Simulation summary

rutile GeO2 was studied in r2SCAN meta-GGA, where its density equals 6.22 g/cm³, its energy above competing phases equals -472 meV/atom and its cohesive energy equals 5.00 eV/atom. Experiment gives it a density of 6.239 g/cm³ (tetragonal, 298 K) and a cohesive energy of 340.9 kcal/mol (rutile).
WIr8Pb (I4/mmm) was studied in r2SCAN meta-GGA, where its shear modulus equals 70 GPa and its Young's modulus equals 181 GPa.